Computed values

Hf6CN5 (space group C2/m), (100) surface, 20.3 Å film by DFT (LDA) -> D(E) averaged from about 0.2 eV below to about 0.2 eV above E_F 0.266 states/eV per atom
Sc2CSe(11-20) surface (space group R-3m, rhombohedral), 3.5 Å slab by revPBE (remark: doubtful: it includes the strain energy of another functional's geometry) -> specific surface energy 0.93 J m⁻²
VPBr (space group P63mc) by r2SCAN+rVV10 -> net spin moment 0.24 Bohr magnetons per atom
Sc2GaAlN4 (space group I-4, tetragonal), neutral Ga vacancy (V_Ga), 32 atoms per supercell, pure elements as reference by DFT-PBEsol -> energy of formation 7.73 eV
Pb2MgSeTe2 (space group P3m1, trigonal), Tl atom occupying a Pb lattice site (Tl_Pb) (next to 6 Te), 1 out of 8 by DFT-PBE (remark: doubtful: it includes the strain energy of another functional's geometry) -> substitution energy 0.59 eV
MgZnO2 (space group P-4m2, tetragonal) by PBE0@PBE -> calculated VBM–CBM gap 4.35 eV [lab value: Mg0.5Zn0.5O (alloy): band gap = 4.5 eV (film, metastable solid solution)]
GeSi4 (space group C2/m, monoclinic), Ga atom occupying a Ge lattice site (Ga_Ge), 1 out of 6 by DFT-PBEsol -> substitution energy 0.46 eV
BiSbSTe2 (space group R3m, rhombohedral) by PBE+D3(BJ) -> conduction-band effective mass 0.24 m_0
rhodium sesquisulfide (Rh2S3) (space group R-3c, rhombohedral), (0001) facet, 5.3 Å slab by DFT-PBE -> specific surface energy 0.91 J m⁻²
CdZnSeTe (space group R3m, rhombohedral) by HSE06@PBE -> calculated VBM–CBM gap 1.35 eV
MoSi2-type Hf2Cu (space group I4/mmm), (001) surface, 16.5 Å film by PET-OMAD-S (machine-learned potential) -> specific surface energy 2.28 J m⁻²
HfZrSn3S5Se5 (space group P3m1, trigonal) by PBE+D3(BJ) -> calculated VBM–CBM gap 0.38 eV
CdHgS2(11-20) surface (space group P3m1, trigonal), 6.2 Å slab by HSE06@PBE -> ionization energy 6.54 eV
gallium(II) sulfide (GaS), two-dimensional (2D) nanosheet by HSE06@PBE -> ionization energy 6.47 eV
Ca6O4SeS (space group P-3m1, trigonal), neutral O vacancy (V_O) (site 2 of 2), 36 atoms per supercell, pure elements as reference by PBE+D3(BJ) (remark: doubtful: it includes the strain energy of another functional's geometry) -> energy of formation 6.65 eV
Ca3Ag3As2P (space group P-62m, hexagonal) by MS2 (remark: doubtful: it includes the strain energy of another functional's geometry) -> ΔE_f -0.78 eV per atom